Simulation summary

- Cd1 Mg2 O4 Zn1 (I-4): r2SCAN energy of formation -2.11 eV/atom
- wurtzite cadmium oxide, uniaxial strain ε = +2% along [1-100]: vdW-DF calculated band gap 0.00 eV; vs measured: unstrained CdO (Fm-3m): optical gap = 2.5 eV (direct)
- ordered OsSi$_{0.75}$Ge$_{0.25}$ (R3): HSE06 elastic constant C13 126.9 GPa, elastic constant C33 455.4 GPa, elastic constant C44 89.42 GPa, Poisson's ratio (Hill average) 0.314, longitudinal speed of sound in a polycrystal 5.169 km/s, transverse speed of sound in a polycrystal 2.691 km/s
- Cu1 Ga2 La1 Zn1 (I-4m2): LDA density of states within about 0.2 eV of the Fermi level 0.391 states/eV per atom
- Cu2 Ir1 Zn3 Zr3 (P-62m): MACE-MPA-0 (machine-learned potential) energy of formation -0.35 eV/atom
- L12 MnNi$_{3}$: PET-OMat-S (machine-learned potential) (remark: without LO-TO splitting) top optical phonon 287 cm-1
- Ga1 Ta1 Y1 (P4/nmm): LDA energy of formation -0.40 eV/atom
- Fe2 Ga1 Mo1 N1 (P4/mmm): PBEsol net moment 0.74 μB/atom